Sc(C2H4)Cl2(a) → ScCl2(a) + C2H4(a), Al3Sc(111), Al/Sc termination by optB88-vdW//rev-vdW-DF2 (remark: this method puts whole depositions too far uphill) -> reaction energy (each species adsorbed separately) -0.06 eV
Si0.5Ge0.5(100)-(2×1):Cl with one Cl per dimer atom, surface Ge atom (bonded to Cl, 2 Ge and Si; 2.0 Å below the surface's top heavy atom) by r2SCAN ΔSCF on r2SCAN+rVV10 geometries (remark: one random arrangement of the alloy; a 3p hole stands in for the 3d one) -> core-level Ge 3d5/2 binding energy (from the vacuum level, calibrated to one measured line) 35.53 eV, core-level Ge 3d5/2 binding-energy shift (relative to the substrate's own line) 0.54 eV, initial-state part of the Ge 3d5/2 shift (relative to the substrate's own line) 0.37 eV, final-state (screening) part of the Ge 3d5/2 shift (relative to the substrate's own line) 0.17 eV
gaseous Ag(acac), acac: acetylacetonato by ωB97M-V//PBE0-D3(BJ) -> ground-state spin multiplicity 1
wurtzite GaN (space group P63mc), Ta replacing Ga (Ta_{Ga}), total magnetic moment 0 μB for q = +2 and 1 μB for q = +1 by r2SCAN (remark: one charge would lose its carrier to a band) -> mass-weighted displacement ΔQ between the charge states (+2/+1) 1.65 amu^½ Å, largest displacement of an atom between the charge states (+2/+1) 0.09 Å
Mn at the Rh(111)‖3C-SiC(111) coincidence interface, SiC being Si-terminated, substitutional on Rh (1.0 Å from the interface plane, one solute per 0.75 nm²), 4:3 commensurate cells, misorientation 30°, SiC strains 0.7% and 0.7% by r2SCAN (remark: not checked against measurements; an idealized interface, with no sites tried inside the SiC) -> segregation energy from a substitutional site in bulk Rh (negative if bound) -0.18 eV
amorphous-state HfOF2, reaction HfCl3* + F* + HCl(g) → HfCl4* + HF(g) at a top Hf atom (originally bonded to 6 F), surface unit cell of 1.39 nm² by rev-vdW-DF2//r2SCAN+rVV10 (remark: not checked against measurements; a state may be metastable; one site of one small amorphous model) -> reaction energy of the ligand's uptake 0.55 eV
O2 adsorbed on Ru(0001) precovered with 1 ML H in fcc hollows, molecular adsorption, coverage 0.99 nm⁻² by RPBE (remark: not checked against measurements; at best metastable, as a reacted form is lower in r2SCAN+rVV10; a bond of the surface opens) -> adsorption energy (negative if bound) 0.02 eV
SiH2CH3* on Co/Si-terminated CoSi(100) by rev-vdW-DF2 -> shortest bond from adsorbate Si to surface Co 2.28 Å, shortest bond from adsorbate Si to surface Si 2.81 Å, shortest bond from adsorbate H to surface Co 1.58 Å, C-H bond length within the adsorbate 1.10 Å, C-Si bond length within the adsorbate 1.89 Å, longest Si-H bond length within the adsorbate 1.75 Å
a-InGaZnO (In:Ga:Zn = 4:2:3), Ga atom (with a share of the trapped electrons; neighbours O at 1.88, 1.93 and 1.94 Å; nearest metal Zn at 2.46 Å; 3.49 Å from the defect) at interstitial H (charge -1; as a hydroxyl; nearest metals In at 2.3 Å, In at 2.5 Å, Zn at 2.5 Å, In at 2.6 Å and In at 2.8 Å) by LAK on r2SCAN geometries (remark: such values missed their lab check; a learned potential made the glass; metals trap two of the electrons, and in HSE06 such forms are almost never as stable as charge +1) -> quadrupole coupling C_Q of ⁷¹Ga -29.6 MHz, field-gradient asymmetry η 0.24
gas-phase dissociation SiMe(NCO)⁻ → SiMe + NCO⁻ by ωB97M-V//ωB97X-D3(BJ) (remark: not checked against measurements) -> dissociation energy at 0 K 2.14 eV
reaction TiBr4* + SiCl3* → TiBr3* + SiBrCl3* on Si/Ti-terminated C54-TiSi2(131) (axes a < b < c) by RPBE//rev-vdW-DF2 (remark: this method puts whole depositions too far uphill) -> reaction energy (each species adsorbed separately) 0.98 eV
formation of the H⁺ fragment ion from gaseous CH2ClI⁺ by neutral loss of CHClI by ωB97M-V//ωB97X-D3(BJ) (remark: not checked against measurements) -> dissociation energy at 0 K 7.86 eV
Mg-substituted polar orthorhombic ZrO2 with Mg on 6.25% of cation sites and 3.12% of the O sites vacant to compensate it, single-domain (111) epitaxial film at 0% in-plane biaxial strain, single Zr30Mg2O62 SQS, 1 ∥ long axis, 3 ∥ polarization defined relative to the fluorite phase by r2SCAN+rVV10 (remark: not checked against measurements) -> elastic constant C44 62 GPa, elastic constant C55 66 GPa, elastic constant C66 90 GPa
gas-phase ion-pair formation e⁻ + SiMe2Et → SiMeEt⁺ + CH3⁻ + e⁻ by PBE0-D3(BJ)//ωB97X-D3(BJ) (remark: not checked against measurements) -> thermochemical threshold energy at 0 K 10.34 eV
the gas-phase dissociative electron attachment e⁻ + BaI2 → BaI + I⁻ by r2SCAN-D4//ωB97X-D3(BJ) (remark: not checked against measurements) -> thermochemical threshold energy at 0 K 0.83 eV
quartz (SiO2) (space group P3221), Ge-Sn pair (Ge_{Si}–Sn_{Si}), defect charge of 0 by r2SCAN -> Bader charge of O (one atom 0.8 Å from the defect's centre) -1.25 e, Bader charge of O (one atom 2.3 Å from the defect's centre) -1.46 e, Bader charge of O (one atom 2.5 Å from the defect's centre) -1.44 e, Bader charge of O (one atom 2.8 Å from the defect's centre) -1.46 e, Bader charge of O (mean over 2 atoms 3.0 Å from the defect's centre) -1.44 e, Bader charge of O (one atom 3.1 Å from the defect's centre) -1.44 e